First-principles data

| crystal | symmetry | theory | remark | excess enthalpy over a mechanical mixture of Fm-3m SnTe and Fm-3m SnSe [meV per atom] |
|---|---|---|---|---|
| Sn2TeSe | P4/mmm | mBEEF | doubtful: the cell and its end members may not have kept one structure | 30.14 |
| Sn4TeSe3 | Pm-3m | GGA-PBEsol | doubtful: the cell and its end members may not have kept one structure | 25.27 |
| ordered SnTe0.75Se0.25 | Pm-3m | HISS | doubtful: the cell and its end members may not have kept one structure | 24.76 |